When monoclinic Sc<sub>2</sub>FeCoGa<sub>4</sub> in Pm is calculated with r2SCAN, the Sc 3d partial density of states at the Fermi level per eV per Sc atom is 0.52, the Fe 3d partial density of states at the Fermi level per eV per Fe atom is 0.76, the Co 3d partial density of states at the Fermi level per eV per Co atom is 0.63, the Ga 4s partial density of states at the Fermi level per eV per Ga atom is 0.021 and the Ga 4p partial density of states at the Fermi level per eV per Ga atom is 0.17.
We ran r2SCAN on tetragonal Ti<sub>4</sub>MnCo<sub>5</sub> in P4/mmm and found that its Ti 3d partial density of states at the Fermi level per eV per Ti atom is 0.60, its Mn 3d partial density of states at the Fermi level per eV per Mn atom is 0.17 and its Co 3d partial density of states at the Fermi level per eV per Co atom is 0.16.